Simulation summary

Q: What does AFQMC on cohesion (against r2SCAN) give for PbZnF6 [R-3]?
A: The AFQMC correction to the cohesive energy is 0.02 eV per atom.

Task: estimate the AFQMC on cohesion (against r2SCAN) result for KAgSe [P4/nmm].
Answer: AFQMC correction to the cohesive energy -0.02 eV per atom

Q: What does AFQMC on cohesion (against r2SCAN) give for Si$_2$B$_2$O$_7$ [C2, no. 5]?
A: The AFQMC correction to the cohesive energy is -0.04 eV per atom.

Q: What does AFQMC on cohesion (against r2SCAN) give for rocksalt cesium hydride?
A: The AFQMC correction to the cohesive energy is 0.07 eV per atom.

Task: estimate the AFQMC on cohesion (against r2SCAN) result for RbTlO$_2$ [R$\bar{3}$m, no. 166].
Answer: AFQMC correction to the cohesive energy 0.08 eV per atom

Task: estimate the AFQMC on cohesion (against r2SCAN) result for PbFCl-type calcium hydride chloride.
Answer: AFQMC correction to the cohesive energy -0.06 eV per atom

Q: What does AFQMC on cohesion (against r2SCAN) give for TlInBr$_2$ [Amm2, no. 38]?
A: The AFQMC correction to the cohesive energy is 0.18 eV per atom.

Q: What does AFQMC on cohesion (against r2SCAN+rVV10) give for indium(I) bromide (InBr) [Cmcm, no. 63]?
A: The AFQMC correction to the cohesive energy is 0.01 eV per atom.

Task: estimate the AFQMC on cohesion (against r2SCAN+rVV10) result for zincblende copper(I) bromide.
Answer: AFQMC correction to the cohesive energy -0.11 eV per atom

Q: What does AFQMC on cohesion (against r2SCAN+rVV10) give for (H$_3$O)F [Pnma, no. 62]?
A: The AFQMC correction to the cohesive energy is -0.04 eV per atom.

Task: estimate the AFQMC on cohesion (against r2SCAN) result for CaCdF$_4$ [R$\bar{3}$m, no. 166].
Answer: AFQMC correction to the cohesive energy -0.10 eV per atom

Task: estimate the AFQMC on cohesion (against r2SCAN) result for aluminum antimonate (AlSbO$_4$) [P2/c, no. 13].
Answer: AFQMC correction to the cohesive energy -0.01 eV per atom

Q: What does AFQMC on cohesion (against r2SCAN) give for Pb$_2$TeO$_6$ [P312, no. 149]?
A: The AFQMC correction to the cohesive energy is 0.10 eV per atom.

Task: estimate the AFQMC on cohesion (against r2SCAN) result for strontium hydroxide bromide (Sr(OH)Br) [C2/m, no. 12].
Answer: AFQMC correction to the cohesive energy 0.00 eV per atom

Task: estimate the AFQMC on cohesion (against r2SCAN) result for LiSrN [P4$_2$/mmc, no. 131].
Answer: AFQMC correction to the cohesive energy -0.03 eV per atom

Q: What does AFQMC on cohesion (against r2SCAN+rVV10) give for InPS$_4$ [I$\bar{4}$, no. 82]?
A: The AFQMC correction to the cohesive energy is -0.05 eV per atom.

Task: estimate the AFQMC on cohesion (against r2SCAN) result for AgZnF$_3$ [Pm$\bar{3}$m, no. 221].
Answer: AFQMC correction to the cohesive energy -0.03 eV per atom

Q: What does AFQMC on cohesion (against r2SCAN) give for Rb2GeTeO6 [R3]?
A: The AFQMC correction to the cohesive energy is 0.00 eV per atom.

Task: estimate the AFQMC on cohesion (against r2SCAN) result for 3R-silver indium oxide.
Answer: AFQMC correction to the cohesive energy 0.02 eV per atom

Q: What does AFQMC on cohesion (against r2SCAN) give for Pb2MgCdO6 [R3]?
A: The AFQMC correction to the cohesive energy is 0.12 eV per atom.

Task: estimate the AFQMC on cohesion (against r2SCAN) result for Mg(BH4)2 [P42nm].
Answer: AFQMC correction to the cohesive energy -0.03 eV per atom

Task: estimate the AFQMC on cohesion (against r2SCAN) result for MgB$_2$C$_2$ [Pnnm, no. 58].
Answer: AFQMC correction to the cohesive energy -0.17 eV per atom

Task: estimate the AFQMC on cohesion (against r2SCAN) result for PbGeTeO6 [P312].
Answer: AFQMC correction to the cohesive energy 0.04 eV per atom

Task: estimate the AFQMC on cohesion (against r2SCAN) result for Si$_2$BON$_3$ [R32, no. 155].
Answer: AFQMC correction to the cohesive energy 0.00 eV per atom